formula  system  functional  remark  result
cluster of 6 In atoms on the bare TiN(100) surface  minimum-energy configuration found, non-reacted with the surface  r2SCAN+rVV10  this method missed its lab check; a larger cell may hold a lower, longer shape  energy per atom to break the cluster up completely into isolated adatoms on the surface 0.57 eV; dissociation energy for loss of one atom as an isolated adatom 0.47 eV; per-atom atomization energy of the supported cluster, to free atoms and the bare surface 2.49 eV; dissociation energy into adsorbed 4-atom and 2-atom clusters 0.08 eV; dissociation energy into adsorbed 3-atom and 3-atom clusters 0.52 eV
2-atom Co nucleus on H-terminated Si(111) (1 H per top Si)  most stable structure found, including reactions with the surface  r2SCAN+rVV10  this method missed its lab check; an atom lies within the surface; includes the cost of raising sunken adatoms to the surface; it reacts with the surface, and a lower structure may well be missing  energy per atom to break the cluster up completely into isolated adatoms on the surface -0.10 eV